{"formula": "Ca2SbPO6", "sg": "Fm-3m", "xc": "SevenNet-0 (machine-learned potential)", "formation energy per atom [eV atom⁻¹]": -2.03}
{"formula": "InSc3AlN5", "sg": "R3m", "xc": "DFT (PBE)", "formation energy per atom [eV atom⁻¹]": -1.25}
{"formula": "RbAu4Cd6", "sg": "P-6m2", "xc": "r2SCAN meta-GGA", "formation energy per atom [eV atom⁻¹]": -0.23}
{"formula": "ScLu2AlO6", "sg": "R3", "xc": "SevenNet-l3i5 (machine-learned potential)", "formation energy per atom [eV atom⁻¹]": -3.40}
{"formula": "magnesium phosphide", "sg": "Pn-3m", "xc": "r2SCAN meta-GGA", "formation energy per atom [eV atom⁻¹]": -0.63, "experimental value": "Mg3P2 (Ia-3): formation enthalpy = -464.6 kJ/mol (298 K, relative to white phosphorus)"}
{"formula": "Ga5Sb4As", "sg": "I-4m2", "xc": "AM05", "formation energy per atom [eV atom⁻¹]": -0.17}
{"formula": "TaMnSi", "sg": "P-62m", "xc": "PET-OMat-S (machine-learned potential)", "formation energy per atom [eV atom⁻¹]": -0.58}
{"formula": "BAl7N8", "sg": "P3m1", "xc": "DFT (PBE)", "remark": "doubtful: it includes the strain energy of another functional's geometry", "formation energy per atom [eV atom⁻¹]": -1.18}
{"formula": "Nb2S5", "sg": "I4/mmm", "xc": "SevenNet-0 (machine-learned potential)", "formation energy per atom [eV atom⁻¹]": -0.58}
{"formula": "BiPFe2O6", "sg": "R3m", "case": "spins ferromagnetic", "xc": "r2SCAN meta-GGA", "remark": "doubtful: it includes the strain energy of another functional's geometry", "formation energy per atom [eV atom⁻¹]": -1.41}
{"formula": "LiHNb2O6", "sg": "R3", "xc": "DFT (PBE)", "formation energy per atom [eV atom⁻¹]": -2.16}
{"formula": "Ga3P2As", "sg": "P-3m1", "xc": "r2SCAN meta-GGA", "formation energy per atom [eV atom⁻¹]": -0.04}
{"formula": "Na5AgF6", "sg": "P2/m", "xc": "PET-MAD-S 1.6 (machine-learned potential)", "formation energy per atom [eV atom⁻¹]": -2.66}
{"formula": "SnSi6Ge7", "sg": "R3", "xc": "vdW-DF2", "remark": "doubtful: it includes the strain energy of another functional's geometry", "formation energy per atom [eV atom⁻¹]": 0.14}
{"formula": "Li3Mn2Zn3", "sg": "P4mm", "xc": "DFT-LDA", "remark": "doubtful: it includes the strain energy of another functional's geometry", "formation energy per atom [eV atom⁻¹]": 0.29}
{"formula": "Na3LiNi4F12", "sg": "Pm", "xc": "PBE+U", "formation energy per atom [eV atom⁻¹]": -2.63}